Computed values

1. bare Mo(110), reaction C2H5S* + H2 → C2H6S + H* at a full inhibitor layer of diethyl sulfide (bound by Et2S → C2H5S* + C2H5*; 2.6 per nm²), 1.54 nm² cell, gas at 10 Pa: transition-state theory on rev-vdW-DF2//r2SCAN+rVV10 (remark: r2SCAN+rVV10 missed its lab check on layers' densities and losses; the reference surface relaxed to a lower form) Arrhenius activation energy for product desorption into the gas phase at 250 °C 1.34 eV, log10 of the rate coefficient for desorption of the gaseous product in s⁻¹ at 250 °C 5.1
2. In-Ga-O in the amorphous phase (In:Ga at. ratio 3:1), O atom (bonded to 2 In and 1 Ga; 2.61 Å from the defect) at interstitial H (charge -1; as H on metal; nearest metals In at 1.8 Å, In at 1.9 Å, Ga at 3.1 Å, In at 3.2 Å and In at 3.4 Å): LAK on r2SCAN geometries (remark: such values missed their lab check; a learned potential made the glass; usually not the lowest form at this charge; includes a lasting rearrangement of the glass) ¹⁷O C_Q 3.19 MHz
3. isolated C adatom on clean Ta-terminated θ-TaN(0001): r2SCAN+rVV10 (remark: not checked against measurements; the program warned about an electronic state; the slab's magnetism may be an artefact) Eb of the adatom relative to the free atom (negative = bound) -8.000 eV
4. diamond cubic Si [Fd-3m], interstitial Mn, charge 0, spin 3/2, about C3v symmetry, nucleus: Mn with 10 Si at 2.42 to 2.79 Å, part of the defect and with the most spin: DFT-HSE06 (remark: transition-metal guests' couplings missed their lab check; the orbital term is left out, and may be large) isotropic ⁵⁵Mn HFC a_iso -144 MHz, ⁵⁵Mn anisotropic hyperfine coupling b (A∥ = a + 2b) 8.52 MHz
5. aqueous-phase Si-N cleavage by HF + AcOH in Si(NHSiH3)2(OH)-NHSiH3 (SiN cluster model), associative reaction path, 1 M etchant as a preformed complex, 3 added explicit waters: PBE0-D3(BJ)/SMD//B3LYP-D4 (remark: this method missed its lab check; the change with temperature is unreliable; ωB97M-V's Si-N barriers are far below those from measured etch rates) common logarithm of the transition-state theory (TST) rate per bond per second with 1 molar pre-associated etchant at 80 °C 5.0
6. c-boron arsenide, Co replacing B, M_tot = 2 μ_B at q = 0, M_tot = 3 μ_B at q = -1: HISS (remark: such values missed their lab check) lattice relaxation energy in charge state 0, starting from the relaxed structure of charge state -1 0.09 eV, mean number of phonons emitted (Huang–Rhys factor) on relaxing in charge state 0 from the charge -1 geometry 2.9, ħω_eff, charge state q = 0, along the 0/-1 configuration coordinate 29 meV, lattice relaxation energy in charge state -1, starting from the relaxed structure of charge state 0 0.10 eV, mean number of phonons emitted (Huang–Rhys factor) on relaxing in charge state -1 from the charge 0 geometry 3.3, ħω_eff, charge state q = -1, along the 0/-1 configuration coordinate 30 meV
7. the reaction AlF2I* → AlFI* + F* on Al-terminated Al3Ti(110): optB88-vdW//rev-vdW-DF2 (remark: this method puts whole depositions too far uphill) reaction energy with each species adsorbed separately 0.50 eV
8. NiSi(010) surface step CH3NH(ad) → CH2NH(ad) + H(ad) (Ni/Si-terminated, cell edges b < a < c): RPBE//rev-vdW-DF2 (remark: the barrier may be too low, as DFT didn't follow the whole path) Ea from the adsorbed reactant 0.82 eV
9. the Σ17 (410)[001] symmetric tilt grain boundary in bcc Nb: DFT-PBEsol (remark: not checked against measurements; the work of separation may be too high; may not be converged; may depend on the cell's size) interfacial work of separation 4.05 J m-2
10. surface formed by adsorbing HCl on bare rutile SnO2(110) at an areal density of 3.1 nm⁻², 1.29 nm² surface cell: r2SCAN+rVV10 (remark: from a provisional projection; sensitive to the slab's thickness) pre-modification mean ICOHP of the back bonds to Sn that survive, at surface O that becomes bonded to 1 added H -6.07 eV, post-modification mean ICOHP of surviving back bonds to Sn at surface O bonded to 1 added H -4.17 eV
11. bare W(110), reaction [S]* + Ru(tmm)(CO)3 → [S]Ru(tmm)(CO)2* + CO (Ru(tmm)(CO)3 = tricarbonyl(trimethylenemethane)ruthenium) at a full inhibitor layer of butanethiol (bound by BuSH → C4H9* + S* + ½ H2; 2.7 per nm²), less one molecule per cell,, 1.48 nm² cell, gas at 10 Pa: transition-state theory on rev-vdW-DF2//r2SCAN+rVV10 (remark: not checked against measurements; a lower path may exist; an upper limit; from a constrained structure, not a true saddle; the top may be a constrained point on the way into the layer; with estimated vibrations) log10 k_fwd (k_fwd in s⁻¹, adsorbed reactant) at 250 °C -17.1
12. complexation equilibrium [CuF3(H2O)]⁻(aq) + F⁻(aq) ⇌ [CuF4]²⁻(aq) + H2O: PBE0-D3(BJ)/SMD//B3LYP-D4 with no outer waters (remark: the same calculation in ωB97M-V/SMD missed its lab check; the method's mean absolute error on like measurements is 8.8 log units) log10 of the complex formation constant at 25 °C 6.8
13. the transition state of the gas-phase reaction Hf(CH3O)3Cp + SiH3NHSiH3 → Hf(N(SiH3)2)(CH3O)2Cp + CH3OH, singlet path; second reactant: a molecular model of an imide bridge; surface modeled: silicon nitride: ωB97X-D3(BJ) Hf-O distance (breaking bond) 2.19 angstrom, MBO of the breaking Hf–O bond 0.56, H-N distance (breaking bond) 1.28 angstrom, MBO of the breaking H–N bond 0.43, Hf-N distance (forming bond) 2.34 angstrom, Mayer bond order between the bond-forming Hf and N atoms 0.47
14. W substituting for Al at the Σ3 (112)[1-10] symmetric tilt grain boundary in NiAl with the CsCl structure, solute concentration at the boundary of 1 atom/0.80 nm²: DFT-PBEsol (remark: not checked against measurements) solute segregation energy to the energetically preferred site from a substitutional site in bulk NiAl (negative if bound) -0.13 eV
15. *CNH → *CN + *H on the Al/Co-terminated CoAl(110) facet: rev-vdW-DF2 stretched N-H bond length in the TS geometry (bond breaking) 1.44 angstrom, magnitude of the TS imaginary frequency with the slab atoms held fixed 1058 1/cm, transition-state net Bader charge of the adsorbate -0.83 e, zero-point energy contribution to the forward activation barrier -0.16 eV
16. TiN(111) + 1 ML O (next-layer N sites) + 1/3 ML H (on O), butanal adsorbed, 0.93 nm² supercell: optB88-vdW//r2SCAN+rVV10 (remark: not checked against measurements) non-dissociative adsorption energy (negative if bound) -0.85 eV
17. aqueous cleavage of the Sn-O bond of Sn(CH3)(OH)2-OSn(OH)2CH3 (a cluster model of a tin-oxo resist) by HF with H3O⁺, 3 extra explicit H2O, [preassociated etchant] = 1 M, via initial coordination of the entering group to the metal: r2SCAN-D4/SMD//B3LYP-D4 (remark: this method missed its lab check; includes the metal's uptake of water; the metal may hold too few waters; forms with a further bridge, which can be much lower, were left out) relative Gibbs energy of the pre-reactive complex (25 °C, separated reactants as zero) -56.9 kJ mol⁻¹, first transition-state free energy referenced to the reactants at infinite separation (tin–fluorine bond formation, 25 °C) -25.9 kJ mol⁻¹, intermediate free energy referenced to the free reactants (bond not yet broken, entering group other than water bonded to the metal, 25 °C) -81.9 kJ mol⁻¹, G_rel(TS2) at 25 °C (Sn–O bond rupture, isolated reactants = 0) -38.2 kJ mol⁻¹, Gibbs free energy change from the separated reactants to the product complex at 25 °C -58.4 kJ mol⁻¹
18. gas-phase dissociative electron attachment e⁻ + LaCl2(OiPr) → LaCl(OiPr)⁻ + Cl: B2GP-PLYP-D3(BJ)//ωB97X-D3(BJ) (remark: not checked against measurements) thermochemical onset at 0 K 4.32 eV
19. MgO [Fm-3m], Se on O's site: DFT-HSE06 nearest-neighbor Se-O distance (charge state +4) 1.76 angstrom, Δr(Se) from the lattice site, q = +4 1.53 angstrom, nearest-neighbor Se-Mg distance (charge state +1) 2.35 angstrom, Δr(Se) from the lattice site, q = +1 0.00 angstrom
20. methylated amorphous SiO2 (a model of SiOCH), with 2.8 Si-CH3 and 1.4 OH per nm², reaction PhPO3H2 → C6H6O3P* + H* (by O-H scission, opening one of the surface's Si-O bonds; PhPO3H2 = phenylphosphonic acid), 1.45 nm² cell, gas at 10 Pa: transition-state theory on ωB97M-V//r2SCAN+rVV10 (remark: r2SCAN+rVV10 missed its lab check on sticking probabilities; a lower path may exist; one patch of a glass that a learned potential made; the slab may have a lower form; with estimated vibrations) log10 k_fwd (k_fwd in s⁻¹, adsorbed reactant) at 250 °C -3.8
21. tin atom replacing molybdenum in a free-standing 2H-MoTe2 monolayer: DFT-HSE06 (remark: such values missed their lab check) (0/+1) charge transition level above the VBM 0.26 eV, (0/+1) charge transition level below the CBM 1.31 eV, defect level ε(+1/0) with respect to the vacuum level -4.95 eV, (−1/0) charge transition level above the VBM 0.77 eV, (−1/0) charge transition level below the CBM 0.79 eV, defect level ε(0/-1) with respect to the vacuum level -4.44 eV
22. Al + Ar system (two neutral atoms in free space), lowest state found, positive when the dipole vector (− to +) points toward Ar: scalar-relativistic r2SCAN dipole moment function μ(R) at R = 0.9 Å 5.14 D, dipole moment function μ(R) at R = 1 Å 5.26 D, dipole moment function μ(R) at R = 1.1 Å 5.35 D, dipole moment function μ(R) at R = 1.2 Å 5.41 D, dipole moment function μ(R) at R = 1.3 Å 5.42 D, dipole moment function μ(R) at R = 1.4 Å 5.38 D
23. the gas-phase ion-pair formation e⁻ + BBr2(SH) → BBr(SH)⁺ + Br⁻ + e⁻: PBE0-D3(BJ)//ωB97X-D3(BJ) (remark: not checked against measurements) thermochemical onset at 0 K 8.13 eV
24. gaseous Sc(SiMe3)Cl2, name: dichloro(trimethylsilyl)scandium: ωB97X-D3(BJ) Hirshfeld atomic charge of Sc 0.61 e, Hirshfeld charge on the trimethylsilyl ligand -0.09 e, per-atom Cl Hirshfeld charge -0.26 e